DFT results

| Compound | Symmetry | System | measured | Theory | Result |
|---|---|---|---|---|---|
| ordered In0.5Ga0.5P0.5Sb0.5 | Pmm2, orthorhombic | in the unit cell of InGaAsSb | - | rSCAN | calculated band gap 0.0 eV |
| L12 Pd3Fe | - | - | ordered moment 2.73 μB (AuCu3 type, for Fe, literature value, atomic order possibly incomplete) | PW91 | density of states within about 0.2 eV of the Fermi level 0.868 states/eV per atom; mean Fermi velocity 3.053 10⁵ m/s; spin polarisation near the Fermi level -46.92 %; largest spin moment on one atom 3.184 μB |